DFT results

[r2SCAN+D3(BJ)] Sc2Bi2Sb2Te9 (Cm, no. 8): volume = 32.9 Å³ per atom
[SevenNet-0 (machine-learned potential)] SnSi9 (Cm, no. 8), P-on-Si substitution (site 1 of 5), 1 in 27: substitution energy = -0.24 eV
[PET-OMAD-S (machine-learned potential)] YAlSn2 (P4/mmm, no. 123), neutral Y on the Sn site, 32-atom cell, from the pure elements: formation energy = -0.34 eV
[PET-MAD-S 1.6 (machine-learned potential)] TaPd8(100) (I4/mmm, no. 139), 4.1 Å film: surface energy = 1.94 J/m²